Calculated properties

Task: estimate the DD-PBE0 on r²SCAN geometries result for an interstitial Tl atom in organosilicate glass (SiCOH) with 25% CH2 bridges (charge state +1, averaged over cells) (remark: not checked against measurements; the glass is a bond-switching model).
Answer: migration barrier over 10 Å from the lowest-energy site 1.01 eV

Task: estimate the r²SCAN+rVV10 result for silver cluster (n = 2) on a bare TiN(100) substrate (adsorbed without reacting with the surface) (remark: this method missed its lab check).
Answer: energy of the heaped or upright form less the flat-lying form 0.32 eV